film of amorphous Be0.5Hf0.5O1.29N0.14 on 4H-SiC by r2SCAN (remark: a learned potential made the glass) => insulator density 7.208 g/cc, insulator ε∞ 3.934
amorphous B0.7Dy0.3O1.5 on Si by r2SCAN (remark: a learned potential made the glass; this method failed its lab check) => insulator density 4.160 g/cc, insulator ε∞ 2.632